Simulation summary

| compound | symmetry | case | functional | remark | work function [eV] |
|---|---|---|---|---|---|
| cobalt aluminide | P2_13 | (001)-oriented surface, 6.8 Å slab | LDA | - | 4.72 |
| Ra2Sn | Fm-3m | (110)-oriented surface, 9.0 Å slab | r²SCAN | - | 2.63 |
| VGaO2 | R-3m | (11-20) surface, 4.1 Å film | HSE | - | 3.57 |
| SrMgSn | Pnma | (100)-oriented surface, 4.0 Å slab | SCAN+rVV10 | - | 3.22 |
| copper disulfide | R-3m | (10-10)-oriented surface, 8.4 Å slab | SOGGA | doubtful: the cells may differ in a second way, such as a distortion that only some of them made, so their differences needn't come from the stated change | 5.26 |
| LiZrPtGa | F-43m | (110) surface, 4.4 Å film | BEEF-vdW | - | 3.43 |
| SrYSb | I4/mmm | (100)-oriented surface, 9.5 Å slab | GGA-PBEsol | - | 3.05 |
| Hf2TiNi2 | Immm | (001)-oriented surface, 4.2 Å slab | HSE | - | 3.33 |
| MgSc2O | R3m | (11-20)-oriented surface, 9.6 Å slab | r²SCAN | - | 3.22 |
| BeZnSn2As4 | I-42m | (100)-oriented surface, 11.5 Å slab | GGA-PBEsol | - | 4.40 |
| Pd2AuCu3 | P4/mmm | (110)-oriented surface, 6.4 Å slab | GGA-PBEsol | - | 5.17 |
| TaNb2Al9 | C2/m | (110)-oriented surface, 10.5 Å slab | BEEF-vdW | - | 4.19 |